Computed values

Within r2SCAN, Sb migration by the interstitial mechanism in Mo2C (space group Pbcn) (axes a < c < b) is found to have a net atomic charge of Sb from Bader analysis, lowest-energy state of -0.27 e, a local magnetic moment on Sb in the most stable configuration of 0 μ_B, a defect relaxation volume in the ground state of 23.2 Å³, a minimum Sb-Mo distance in the ground state of 2.46 Å and a minimum Sb-C distance in the ground state of 2.84 Å. Within r²SCAN+rVV10, the band of the wag of CH2 bonded to C and N (mixed with the umbrella of CH3 bonded to C; 2 modes per cell) at the reacting site before the step O-H* + (O)2Hf(NEtMe)2* → (O)3Hf(NEtMe)* + HNEtMe (earlier: Hf(NEtMe)4 binds at O-H and loses NEtMe as HNEtMe, then the grafted group loses NEtMe as HNEtMe to another O-H) on OH-terminated amorphous SiO2 (4.1 OH nm⁻²) (simulation cell of 1.5 nm²) (remark: such values missed their lab check in r2SCAN+rVV10; one small patch, and a learned potential made the glass) is found to have a harmonic frequency ω of the band's lowest-frequency mode of 1364 cm⁻¹ and a highest harmonic normal-mode frequency within the band of 1387 cm⁻¹. the transition state of the gas-phase ligand exchange Ni(acac)2 + SiH(CH3)3 → NiH(acac) + Si(CH3)3(OC(CH3)(CHC(CH3)(O))) (triplet path; acac: acetylacetonate) was studied in ωB97X-D3(BJ), where its bond-breaking Ni···O distance equals 2.05 Å, its MBO(Ni–O) for the breaking bond equals 0.60, its bond-breaking Si···H distance equals 1.72 Å, its MBO(Si–H) for the breaking bond equals 0.50, its incipient Ni–H bond distance equals 1.64 Å and its Mayer bond order of the forming Ni-H bond equals 0.49. F on O's site next to Sc on Hf's site in HfZrO4 (space group Pc) (polar orthorhombic phase, Hf and Zr in alternate (001) planes, charge -2, on the O site with 2 Zr at 2.04 to 2.16 Å and 1 Hf at 2.13 Å, atom: Zr with 6 O at 2.10 to 2.24 Å and 1 F at 2.20 Å, 2.2 Å from the defect) was studied in r2SCAN, where its ground-state partial charge on zirconium from Bader analysis equals 2.40 e and its Δq_Bader(Zr) relative to the pristine bulk equals -0.27 e.